Simulation summary

Compound & Case & Theory & Remark & Result \\
\hline
Ru (0001), bare & dicobalt hexacarbonyl tert-butylacetylene adsorbed on a full inhibitor layer of aniline (bound by aniline → C6H6N* + ½ H2; 1.9 per nm²), slab cell with a surface area of 1.57 nm² & transition-state theory on r2SCAN+rVV10 & not checked against measurements; with estimated vibrations & Arrhenius E_des for intact molecular desorption at 250 °C 1.06 eV; log10 of the pre-exponential factor for molecular desorption in s⁻¹ at 250 °C 18.9; log10(k_des/s⁻¹) for molecular desorption at 150 °C 6.3; log10(k_des/s⁻¹) for molecular desorption at 250 °C 8.7; log10(k_des/s⁻¹) for molecular desorption at 350 °C 10.3 \\
H-terminated Si(100)-(2×1), one H per surface dimer atom & MoOCl4 adsorbed, slab cell with a surface area of 1.18 nm² & transition-state theory on HSE06-D3(BJ)//r2SCAN+rVV10 & not checked against measurements; an electron probably moves on adsorption; its electronic state is in doubt & Arrhenius E_des for intact molecular desorption at 250 °C 0.76 eV; log10(k_des/s⁻¹) for molecular desorption at 150 °C 7.5; log10(k_des/s⁻¹) for molecular desorption at 250 °C 9.3; log10(k_des/s⁻¹) for molecular desorption at 350 °C 10.5; log10(k_des/s⁻¹) for molecular desorption at 450 °C 11.3 \\